Simulation summary

Calculations on Ag₂Pd₅Zn (No. 139) with DFT (r2SCAN) yield a volume-specific absorption cross-section σ_abs/V of a small sphere in H₂O (400–700 nm) of 21 μm²/μm³ and a volume-specific absorption cross-section σ_abs/V of a small sphere in H₂O (700–1350 nm) of 4.3 μm²/μm³.

Calculations on IrGeAs (P21/c) with DFT (r2SCAN) yield an E_form of -0.41 eV/atom.

With DFT (r2SCAN), we obtain for Fe4Co3 (I4/mmm) a reflectance at 450 nm of 50 %, a reflectance at 550 nm of 50 %, a reflectance at 633 nm of 54 % and a reflectance at 650 nm of 55 %.

Calculations on Ca2Cu (C2/m) with DFT (r2SCAN) yield a single-crystal elastic constant C44 of 17.5 GPa, a single-crystal elastic constant C55 of 15.5 GPa, a single-crystal elastic constant C66 of 8.0 GPa, a single-crystal elastic constant C15 of 1.4 GPa, a single-crystal elastic constant C25 of -0.6 GPa and a single-crystal elastic constant C35 of -2.0 GPa.

Calculations on Cs₂S₂SeTi (No. 63) with r²SCAN+rVV10 shifted to the HSE06 gap yield a long-wavelength refractive index of 2.27, an optical dielectric constant of 5.17, a RI at 589 nm of 2.65, a Δn(λ → ∞) of 0.260, a birefringence (λ = 589 nm) of 0.846 and an energy at which direct absorption first reaches 1 per micrometre of 2.18 eV.

With DFT (r2SCAN), we obtain for Cu₂SnY (No. 194) a G-modulus of 42.5 GPa, a Young's modulus E of 111 GPa, a Poisson's ratio ν of 0.30, a calculated density of 7.48 g/cc, a bulk modulus −V(∂P/∂V) of 92.1 GPa and a universal anisotropy of 0.20.

Calculations on brannerite-type MgO₆V₂ (No. 12) with DFT (r2SCAN) yield an electron density-of-states effective mass of 11 m₀, a conduction-band effective DOS at 300 K of 9.3e+20 per cm³, a CB1–CB2 separation of 0.00 eV, a hole effective mass of 2.1 m₀, a valence band DOS mass of 6.9 m₀ and a NV (300 K) of 4.5e+20 per cm³.

With r²SCAN+U, we obtain for F₆MgMnZn (No. 163) a bandgap pressure coefficient αP of -17.3 meV/GPa, a computed dE_g/d ln V of 1.63 eV, a computed volume deformation potential of the minimum direct band gap of 1.63 eV, a relative change in magnetic moment per unit volumetric strain, (dM/M)/(dV/V) of 0.00 and a bulk modulus −V(∂P/∂V) of 94.6 GPa.